DFT results

With PBEsol on HSE06 geometries, we obtain for the Si<sub>Ga</sub>-O<sub>As</sub> associate in cubic GaAs (charge -1, spin 1/2, about Cs symmetry) (remark: this charge is never the stable one; not a gapped ground state in this method) a N↑ − N↓ summed over all As atoms of 0.41 electrons, a N↑ − N↓ summed over all Ga atoms of 0.56 electrons, a N↑ − N↓ summed over all O atoms of 0.02 electrons and a N↑ − N↓ summed over all Si atoms of 0.00 electrons.